Calculated properties

We ran r2SCAN+D3(BJ) on a neutral Mo vacancy (VMo) (next to 2 Mo, 5 Se and 1 Te) in monoclinic Mo<sub>2</sub>Se<sub>3</sub>Te [Pm, No. 6] (24-atom cell, chemical potentials of the pure elements) and found that its E<sub>f</sub> is 3.00 eV. We ran r2SCAN on Sb-site As (AsSb) (site 1 of 3) in monoclinic Al<sub>2</sub>PSb [Cm, No. 8] (11.1% As substitution) and found that its computed largest energy gap near the Fermi level is 1.134 eV and its computed energy of the lowest unoccupied state relative to the highest occupied state is 1.134 eV. When the (100) facet of monoclinic Co<sub>2</sub>Cu<sub>5</sub> [C2/m, No. 12] (thickness t = 4.1 Å) is calculated with r2SCAN, the surface energy per unit area is 1.94 J/m2. When tetragonal Ti<sub>2</sub>Cr<sub>2</sub>Al<sub>7</sub>Ga<sub>5</sub> [I-42m, No. 121] is calculated with PBEsol, the net magnetization is 0.21 Bohr magnetons per atom. We ran HSE12 on trigonal NdAlGe<sub>2</sub> [P-3m1, No. 164] (remark: doubtful: it relaxed to a cell whose proportions differ from the given one's by over 8%) and found that its computed band gap is 0.00 eV. We ran r2SCAN on the (001) surface of Ag2ZnF5 [Cmcm] (10.6 Å film) and found that its E<sub>vac</sub> − E<sub>F</sub> is 7.15 eV. We ran MACE-MPA-0 (machine-learned potential) on rhombohedral CaAu<sub>2</sub>Al [R-3m, No. 166] and found that its incompressibility is 58 GPa. We ran EAM (force field) on tetragonal Au<sub>3</sub>Ag<sub>2</sub> [I4/mmm, No. 139] and found that its softest optical mode frequency at q = 0 (negative if unstable) is 46.90 cm⁻¹. When monoclinic Tl<sub>2</sub>Cu<sub>2</sub>ZrS<sub>4</sub> [C2/m, No. 12] is calculated with HSE06, the lattice parameter along the a axis is 13.92 Å, the cell parameter along the b axis is 3.801 Å, the lattice parameter c is 7.727 Å, the mass density is 6.484 g/cm^3, the avg. NN distance r<sub>NN</sub> is 2.531 Å and the β (conventional cell) is 108.9 degrees. We ran HSE06 on a (010) thin film of TiRh<sub>2</sub> (thickness ≈ 12 Å, Hf substituted for the outermost Ti) and found that its near-Fermi-level density of states (DOS, window half-width ≈ 0.2 eV) is 0.536 states/eV per atom. When NbVW2O10 [C2] is calculated with PBEsol, the ΔE<sub>f</sub> is -2.27 eV atom⁻¹. When the (110) facet of cubic TaNbMoMn [F-43m, No. 216] (thickness t = 6.6 Å) is calculated with PBEsol, the near-Fermi-level density of states (DOS, window half-width ≈ 0.2 eV) is 1.102 states/eV per atom, the spin polarization near E<sub>F</sub> is -6.64 % and the largest local magnetic moment (spin contribution) is 2.241 Bohr magnetons. We ran PBEsol on the (010) facet of double perovskite La<sub>2</sub>CoPtO<sub>6</sub> (thickness t = 8.7 Å) and found that its E<sub>vac</sub> − E<sub>F</sub> is 4.80 eV. We ran r2SCAN on monoclinic Sc<sub>6</sub>BiSe<sub>3</sub> [P2<sub>1</sub>/m, No. 11] and found that its near-Fermi-level density of states (DOS, window half-width ≈ 0.4 eV) is 0.666 states/eV per atom. We ran r2SCAN on the (110) facet of tetragonal Sc<sub>5</sub>ZrIn<sub>4</sub> [P4/mmm, No. 123] (thickness t = 7.0 Å) and found that its surface energy per unit area is 1.14 J/m2. We ran DD-RSH-CAM on In-site Cd (CdIn) (site 1 of 2) in orthorhombic InAlN<sub>2</sub> [Pmm2, No. 25] (1 out of 12) and found that its computed energy of the lowest unoccupied state relative to the highest occupied state is 0.965 eV, its total magnetic moment per cell is 1 Bohr magnetons and its largest local magnetic moment (spin contribution) is 0.397 Bohr magnetons. We ran HSE06 on Cu-site Ag (AgCu) in cubic LiCu<sub>2</sub>Si [Fm-3m, No. 225] (1 out of 16) and found that its substitution energy is 0.54 eV. When the (11-20) facet of trigonal BaAlSnH [P3m1, No. 156] (thickness t = 4.6 Å) is calculated with HISS, the EA is 3.04 eV. When the (11-20) facet of rhombohedral chromium gallium carbide [R3m, No. 160] (thickness t = 8.5 Å) is calculated with PBEsol (remark: doubtful: differences from other cells or methods may come from unequal k-meshes, smearings or other settings), the largest local magnetic moment (spin contribution) is 1.892 Bohr magnetons. We ran PBEsol on a neutral Ru vacancy (VRu) in tetragonal Ti<sub>2</sub>Ru [P4/mmm, No. 123] (24-atom simulation cell, Ti-rich chemical potentials) and found that its E<sub>f</sub> is 1.43 eV. We ran PBEsol on the (110) facet of cubic RhCoZnAl [F-43m, No. 216] (thickness t = 6.2 Å) and found that its largest local magnetic moment (spin contribution) is 0.712 Bohr magnetons. We ran r2SCAN on the (110) facet of tetragonal Sc<sub>2</sub>RuCo [P4/mmm, No. 123] (thickness t = 11.1 Å) and found that its E<sub>vac</sub> − E<sub>F</sub> is 3.95 eV. We ran SevenNet-0 (machine-learned potential) on cubic V<sub>2</sub>MoMn [F-43m, No. 216] and found that its ΔE<sub>f</sub> is -0.14 eV atom⁻¹. When a substitutional Ta impurity (TaNb) (16-fold site) in hexagonal columbium [P6<sub>3</sub>/mmc, No. 194] (1 out of 36) is calculated with HISS, the near-Fermi-level density of states (DOS, window half-width ≈ 0.4 eV) is 0.546 states/eV per atom. When SrGa2Si2 [P-3m1] is calculated with PET-OMat-S (machine-learned potential) (remark: without LO-TO splitting), the maximum zone-center phonon frequency (no LO-TO splitting) is 275 cm⁻¹. When the (110) facet of tetragonal YZr<sub>2</sub>Zn [P4mm, No. 99] (thickness t = 7.0 Å) is calculated with HSE06, the near-Fermi-level density of states (DOS, window half-width ≈ 0.2 eV) is 0.952 states/eV per atom. When a neutral Sc vacancy (VSc) in rhombohedral MgSc<sub>2</sub>Au<sub>4</sub>Al [R-3m, No. 166] (supercell of 32 atoms) is calculated with mBEEF, the near-Fermi-level density of states (DOS, window half-width ≈ 0.4 eV) is 0.433 states/eV per atom. When Sc3Zn2Ga [P4/mmm] is calculated with SevenNet-l3i5 (machine-learned potential), the ΔE<sub>f</sub> is -0.48 eV atom⁻¹. We ran HSE06 on the (110) facet of monoclinic Pb<sub>3</sub>S<sub>2</sub>Br<sub>2</sub> [C2/m, No. 12] (thickness t = 8.0 Å) and found that its avg. NN distance r<sub>NN</sub> is 2.733 Å, its slab thickness between the outermost nuclei is 6.617 Å and its min. internuclear distance is 2.632 Å. We ran HSE06 on O-site F (FO) in trigonal disodium sulfite [P-3, No. 147] (1 out of 18) and found that its computed largest energy gap near the Fermi level is 2.667 eV, its computed energy of the lowest unoccupied state relative to the highest occupied state is 2.667 eV, its total magnetic moment per cell is 1 Bohr magnetons and its largest local magnetic moment (spin contribution) is 0.195 Bohr magnetons. When Y8C2SeS3 [C2/m] is calculated with r2SCAN, the mass density is 4.648 g/cm^3, the avg. NN distance r<sub>NN</sub> is 2.578 Å, the lattice parameter along the a axis is 13.35 Å, the cell parameter along the b axis is 7.615 Å, the lattice parameter c is 7.804 Å and the β (conventional cell) is 124.9 degrees. When Rh substituting for Si in Nb3Si2 [P4/mbm] (1 in 12) is calculated with MN15-L, the near-Fermi-level density of states (DOS, window half-width ≈ 0.4 eV) is 0.501 states/eV per atom.